Hf2PdAg3 intermetallic [P4mm, tetragonal]
functional: optPBE-vdW
volume: 18.4 Å³ per atom

MgIn2As2 [P63/mmc], (11-20) surface, 8.1 Å film
functional: LDA
remark: doubtful: it includes the strain energy of another functional's geometry
surface energy: 0.73 J/m²

Ti2MnRh2CuGa2 [P-4m2], neutral Ga vacancy, 32-atom cell, from the pure elements
functional: PBEsol
formation energy: 3.47 eV

As3Se2SCl3 [R3]
functional: TASK
hole mass (harmonic mean over directions): 1.283 m_e

SnSi6 [C2/m], neutral Sn-on-Si antisite (site 5 of 6), 42-atom cell
functional: HSE06
calculated widest gap near the Fermi level: 0.227 eV
calculated gap between filled and empty levels: 0.227 eV

nickel (Ni), (111)-oriented surface, 6.0 Å thick layer
functional: r2SCAN
remark: doubtful: the cells may be in different spin or electronic states, so their differences needn't come from the stated change
density of states within about 0.2 eV of the Fermi level: 0.968 states/eV per atom
spin polarisation near the Fermi level: -70.73 %

sodium lithium silver iodide (NaLi2AgI4) [I-42m, tetragonal], (100)-oriented surface, 13.2 Å thick layer
functional: HSE06
calculated band gap: 3.57 eV

Sc2ZnGa intermetallic [P4/mmm, tetragonal], silicon at the gallium position (SiGa), substituted fraction x = 1/8
functional: LDA
density of states within about 0.4 eV of the Fermi level: 0.660 states/eV per atom

TlHF2 [I4/mcm, tetragonal], (100)-oriented surface, 11.7 Å thick layer
functional: PET-MAD-S 1.6 (machine-learned potential)
surface energy: 0.19 J/m²

RhCo [I41/amd]
functional: PET-OMat-S (machine-learned potential)
volume: 12.3 Å³ per atom

IrRh7 intermetallic [Fm-3m, cubic], neutral vacant iridium site (VIr), 32-atom simulation cell, Rh-rich chemical potentials
functional: HSE06
remark: doubtful: it includes the strain energy of another functional's geometry
formation energy: 1.88 eV

LaPdAuSn2 intermetallic [P4/nmm, tetragonal], (100)-oriented surface, 4.6 Å thick layer
functional: HSE06
work function: 4.20 eV

Zr3GeO8 [I-42m, tetragonal], sodium at the zirconium position (NaZr) (8-fold site), substituted fraction x = 1/6
functional: r2SCAN
lattice constant a: 5.122 Å
lattice constant c: 10.23 Å
mean distance from the doped site to its 8 nearest neighbours: 2.374 Å
change in volume per atom: 1.628 %

BaCa [P4/nmm]
functional: PBEsol
density of states within about 0.2 eV of the Fermi level: 1.198 states/eV per atom
mean Fermi velocity: 2.111 10⁵ m/s

Al6P3AsSb2 [P3m1, trigonal], neutral phosphorus-on-arsenic antisite (PAs), 48-atom supercell
functional: TPSS
calculated widest gap near the Fermi level: 0.361 eV
calculated gap between filled and empty levels: 0.361 eV

Ru2Ni3Cu2 [R-3m]
functional: PBEsol
volume: 11.8 Å³ per atom